First-principles data

HgAl2Po4 (space group I-4, No. 82), +3% biaxial strain in the (001) plane | HSE12s | calculated bandgap energy: 0.82 eV
IrIn2 (space group Fddd, No. 70), +3% biaxial strain in the (001) plane | optB88-vdW | atomic volume: 21.5 Å³/atom
Pt2ZnSn4 (space group R-3m) | PET-OMAD-S (machine-learned potential) (remark: without LO-TO splitting) | ω_max(Γ): 221 1/cm
ScF3 (space group Pm-3m) | PBE0 | calculated bandgap energy: 9.61 eV
Ba2In3GaO8 (space group P3, No. 143) | revTPSS (remark: doubtful: it includes the strain energy of another functional's geometry) | enthalpy of formation: -1.82 eV per atom
TaNb2WS8 (space group Imm2) | r2SCAN+rVV10 | mass density: 5.885 g cm⁻³ | average distance from each atom to its closest neighbor: 2.447 Å | unit-cell edge length a: 3.295 Å | b-axis length: 24.16 Å | c: 5.721 Å | ⟨d⟩ from the S site to its 3 NNs: 2.455 Å
NbMoN2 (space group Pmma, No. 51) | MACE-MPA-0 (machine-learned potential) | lowest zone-centre optic mode frequency (negative when imaginary): 66.72 1/cm
V3GeO8 (space group Immm, No. 71) | PBEsol | atomic volume: 9.7 Å³/atom
SnSi5C6 (space group R3, No. 146), -2% uniaxial strain along [0001] | r2SCAN | atomic volume: 11.0 Å³/atom
ordered Sr2.5Ca0.5Hg2 (space group P4/mmm, No. 123) | r2SCAN | calculated bandgap energy: 0.00 eV
ZrPt2SSe5 (space group Cm) | OFR2 | harmonic mean of the directional hole effective masses: 1.075 m0
ordered In0.75Al0.25Sb (space group Pc, No. 7) | r2SCAN+rVV10 (remark: doubtful: it includes the strain energy of another functional's geometry) | enthalpy of formation: -0.20 eV per atom
HfCoGe (space group Pnma) | PBEsol | atomic volume: 14.7 Å³/atom
Ta2MoSi2 (space group P4/mbm, No. 127) | BEEF-vdW | enthalpy of formation: -0.48 eV per atom
Ir3PtNi2 (space group P3m1, No. 156) | PBEsol | atomic volume: 13.3 Å³/atom
NbWSe4 (space group Cm, No. 8) | LAK | N(E) within ~0.2 eV of E_F: 0.423 states/eV per atom